Task: estimate the PBEsol on HSE06 geometries result for the Mn<sub>Sn</sub> defect in rutile tin dioxide [P4<sub>2</sub>/mnm] (charge +1, spin 2, about C2v symmetry, nucleus: Sn with 6 O at 2.05 to 2.11 Å, 3.59 Å from the atom with the most spin, mean of 2 alike).
Answer: spin density integrated over the atom's Voronoi cell 0.003 electrons

Task: estimate the DD-PBE0 on HSE06 geometries result for the (Nb<sub>Hf</sub>–Sn<sub>Hf</sub>) defect complex in monoclinic hafnia (charge 0, spin 1/2, about C1 symmetry, nucleus: Hf with 7 O at 2.03 to 2.25 Å, 3.28 Å from the atom with the most spin).
Answer: spin density integrated over the atom's Voronoi cell 0.000 electrons

Q: What does DD-PBE0 on HSE06 geometries give for the (La<sub>Zr</sub>–Nb<sub>Zr</sub>) defect complex in baddeleyite (zirconium dioxide) (charge -1, spin 1/2, about C1 symmetry, nucleus: Zr with 7 O at 2.06 to 2.27 Å, 3.4 Å from the atom with the most spin)?
A: The spin density integrated over the atom's Voronoi cell is 0.008 electrons.

Task: estimate the DD-PBE0 on HSE06 geometries result for the Sc<sub>Si</sub> defect in 3C-silicon carbide (3C polytype, charge 0, spin 1/2, about C3v symmetry, nucleus: Si with 4 C at 1.88 to 1.89 Å, 3.3 Å from the atom with the most spin, mean of 3 alike).
Answer: spin density integrated over the atom's Voronoi cell -0.001 electrons

Task: estimate the DD-PBE0 on HSE06 geometries result for the Ru<sub>In</sub> defect in c-indium(III) oxide (charge +1, spin 1, on the In site with 6 O at a mean 2.18 Å, about Ci symmetry, nucleus: Ru with 6 O at 1.97 to 2.05 Å, part of the defect and with the most spin).
Answer: spin density integrated over the atom's Voronoi cell 1.619 electrons

Q: What does DD-PBE0 on HSE06 geometries give for the (Y<sub>La</sub>–Y<sub>La</sub>) defect complex in A-lanthana (charge +1, spin 1/2, about Cs symmetry, nucleus: Y with 7 O at 2.22 to 2.89 Å, part of the defect, 2.56 Å from the atom with the most spin, mean of 2 alike)?
A: The spin density integrated over the atom's Voronoi cell is -0.011 electrons.

Q: What does PBEsol on HSE06 geometries give for the Cr<sub>Si</sub> defect in sinoite (disilicon dinitride oxide) (charge 0, spin 1, about C1 symmetry, nucleus: Si with 1 O at 1.62 Å and 3 N at 1.71 to 1.73 Å, 3.14 Å from the atom with the most spin)?
A: The spin density integrated over the atom's Voronoi cell is 0.011 electrons.

Q: What does HSE06 give for the Ir<sub>i</sub> defect in zinc-blende gallium arsenide (charge +2, spin 1/2, about Cs symmetry, nucleus: Ga with 4 As at 2.46 to 2.47 Å, 4.14 Å from the atom with the most spin)?
A: The spin density integrated over the atom's Voronoi cell is 0.020 electrons, the atomic s spin population ρ<sub>s</sub> (PAW sphere) is 0.006 electrons, the N<sub>p</sub>↑ − N<sub>p</sub>↓ in the atom's PAW sphere is 0.014 electrons and the N<sub>d</sub>↑ − N<sub>d</sub>↓ in the atom's PAW sphere is 0.001 electrons.

Q: What does r2SCAN on HSE06 geometries give for the (N<sub>O</sub>–Y<sub>Zr</sub>) defect complex in ordered Hf<sub>0.5</sub>Zr<sub>0.5</sub>O<sub>2</sub> [Pc] (polar orthorhombic phase, Hf and Zr in alternate (001) planes, charge +3, spin 1/2, on the O site with 1 Hf and 2 Zr at a mean 2.11 Å, about C1 symmetry, nucleus: Hf with 6 O at 1.98 to 2.24 Å and 1 N at 2.25 Å, 2.25 Å from the atom with the most spin)?
A: The spin density integrated over the atom's Voronoi cell is 0.016 electrons.

Task: estimate the HSE06 result for In on Si's site next to interstitial Cr in diamond cubic Si [Fd-3m] (charge +1, spin 2, about Cs symmetry, nucleus: Si with 4 Si at 2.32 to 2.42 Å and 1 Cr at 2.52 Å, 2.52 Å from the atom with the most spin, mean of 2 alike).
Answer: spin density integrated over the atom's Voronoi cell 0.060 electrons, atomic s spin population ρ<sub>s</sub> (PAW sphere) -0.003 electrons, N<sub>p</sub>↑ − N<sub>p</sub>↓ in the atom's PAW sphere 0.007 electrons and N<sub>d</sub>↑ − N<sub>d</sub>↓ in the atom's PAW sphere 0.007 electrons

Task: estimate the HSE06 result for the Ni<sub>B</sub> defect in cubic boron nitride (charge +1, spin 1, about Cs symmetry, nucleus: Ni with 4 N at 1.77 Å, part of the defect and with the most spin).
Answer: spin density integrated over the atom's Voronoi cell 1.368 electrons, atomic s spin population ρ<sub>s</sub> (PAW sphere) 0.001 electrons, N<sub>p</sub>↑ − N<sub>p</sub>↓ in the atom's PAW sphere 0.090 electrons and N<sub>d</sub>↑ − N<sub>d</sub>↓ in the atom's PAW sphere 1.207 electrons

Task: estimate the DD-PBE0 on HSE06 geometries result for the (Al<sub>Y</sub>–Al<sub>Y</sub>) defect complex in bixbyite yttria (charge -1, spin 1/2, on the Y site with 6 O at a mean 2.28 Å and the Y site with 6 O at a mean 2.28 Å, about C1 symmetry, nucleus: Y with 6 O at 2.27 to 2.35 Å, 3.8 Å from the atom with the most spin).
Answer: spin density integrated over the atom's Voronoi cell 0.092 electrons

Task: estimate the HSE06 result for the (Ag<sub>Zn</sub>–Li<sub>i</sub>) defect complex in zincite (zinc oxide) (charge +1, spin 1/2, about Cs symmetry, nucleus: Ag with 4 O at 2.03 to 2.38 Å and 1 Li at 2.60 Å, part of the defect and with the most spin).
Answer: spin density integrated over the atom's Voronoi cell 0.417 electrons, atomic s spin population ρ<sub>s</sub> (PAW sphere) 0.011 electrons and N<sub>d</sub>↑ − N<sub>d</sub>↓ in the atom's PAW sphere 0.379 electrons

Task: estimate the DD-PBE0 on HSE06 geometries result for C on Si's site next to Zr on Si's site in alpha-quartz SiO2 [P3221] (charge -1, spin 1/2, about C1 symmetry, nucleus: Si with 4 O at 1.61 to 1.63 Å, 2.57 Å from the atom with the most spin) (remark: a lower, rearranged state exists).
Answer: spin density integrated over the atom's Voronoi cell 0.001 electrons

Q: What does PBEsol on HSE06 geometries give for the Mn<sub>Si</sub> defect in zinc-blende Si<sub>0.5</sub>Ge<sub>0.5</sub> [F-43m] (an ordered alloy, charge -2, spin 5/2, about Td symmetry, nucleus: Mn with 4 Ge at 2.46 Å, part of the defect and with the most spin)?
A: The spin density integrated over the atom's Voronoi cell is 4.117 electrons.

Q: What does PBEsol on HSE06 geometries give for Tc on Ga's site in zinc-blende GaP [F-43m] (charge -1, spin 1/2, about C3v symmetry, nucleus: Tc with 4 P at 2.29 to 2.33 Å, part of the defect and with the most spin)?
A: The spin density integrated over the atom's Voronoi cell is 0.419 electrons.

Task: estimate the HSE06 result for the (La<sub>Zr</sub>–V<sub>O</sub>) defect complex in zircon-type ZrSiO<sub>4</sub> (charge 0, spin 1/2, about Cs symmetry, nucleus: La with 7 O at 2.31 to 2.45 Å, part of the defect, 3.62 Å from the atom with the most spin) (remark: this charge is never the stable one).
Answer: spin density integrated over the atom's Voronoi cell 0.075 electrons, atomic s spin population ρ<sub>s</sub> (PAW sphere) 0.003 electrons, N<sub>p</sub>↑ − N<sub>p</sub>↓ in the atom's PAW sphere 0.011 electrons, N<sub>d</sub>↑ − N<sub>d</sub>↓ in the atom's PAW sphere 0.011 electrons and f-electron spin density integrated over the atomic PAW sphere 0.003 electrons

Q: What does HSE06 give for Ga on Mg's site next to Ti on Mg's site in MgO [Fm-3m] (charge -1, spin 1, about C2v symmetry, nucleus: Ti with 6 O at 2.16 to 2.28 Å, part of the defect and with the most spin)?
A: The spin density integrated over the atom's Voronoi cell is 1.688 electrons, the atomic s spin population ρ<sub>s</sub> (PAW sphere) is 0.010 electrons, the N<sub>p</sub>↑ − N<sub>p</sub>↓ in the atom's PAW sphere is 0.012 electrons and the N<sub>d</sub>↑ − N<sub>d</sub>↓ in the atom's PAW sphere is 1.573 electrons.

Q: What does r2SCAN on HSE06 geometries give for the (F<sub>O</sub>–La<sub>Hf</sub>) defect complex in zircon-type hafnium silicate (charge -1, spin 1/2, about Cs symmetry, nucleus: La with 7 O at 2.31 to 2.46 Å and 1 F at 2.42 Å, part of the defect, 4.18 Å from the atom with the most spin) (remark: this charge is never the stable one)?
A: The spin density integrated over the atom's Voronoi cell is 0.000 electrons.

Q: What does PBEsol on HSE06 geometries give for the (Y<sub>Al</sub>–Zr<sub>Al</sub>) defect complex in wurtzite aluminum nitride [P6<sub>3</sub>mc] (charge -1, spin 1, about Cs symmetry, nucleus: Al with 4 N at 1.83 to 1.90 Å, 3.2 Å from the atom with the most spin, mean of 2 alike) (remark: sensitive to the k-mesh)?
A: The spin density integrated over the atom's Voronoi cell is 0.016 electrons.

Task: estimate the DD-PBE0 on HSE06 geometries result for the (Ca<sub>Ga</sub>–Fe<sub>Ga</sub>) defect complex in wurtzite gallium nitride [P6<sub>3</sub>mc] (charge -1, spin 5/2, about Cs symmetry, nucleus: Fe with 4 N at 1.89 to 2.00 Å, part of the defect and with the most spin).
Answer: spin density integrated over the atom's Voronoi cell 4.025 electrons

Q: What does r2SCAN on HSE06 geometries give for the (Mg<sub>C</sub>–O<sub>C</sub>) defect complex in cubic C (carbon) [Fd-3m] (charge 0, spin 1, about Cs symmetry, nucleus: C with 4 C at 1.53 to 1.55 Å, 2.32 Å from the atom with the most spin, mean of 2 alike) (remark: the ground state is unsure)?
A: The spin density integrated over the atom's Voronoi cell is 0.044 electrons.

Q: What does HSE06 give for the (C<sub>Ge</sub>–N<sub>Ge</sub>) defect complex in diamond-cubic germanium [Fd-3m] (at the measured lattice, charge 0, spin 1/2, about C3v symmetry, nucleus: Ge with 4 Ge at 2.44 to 2.50 Å, 3.88 Å from the atom with the most spin, mean of 6 alike)?
A: The spin density integrated over the atom's Voronoi cell is 0.008 electrons, the atomic s spin population ρ<sub>s</sub> (PAW sphere) is 0.001 electrons and the N<sub>p</sub>↑ − N<sub>p</sub>↓ in the atom's PAW sphere is 0.005 electrons.

Task: estimate the r2SCAN on HSE06 geometries result for vanadium on the germanium site in argutite (germania) (charge -1, spin 1, about D2h symmetry, nucleus: O with 2 Ge at 1.84 to 1.85 Å and 1 V at 1.97 Å, 1.97 Å from the atom with the most spin, mean of 4 alike).
Answer: spin density integrated over the atom's Voronoi cell 0.028 electrons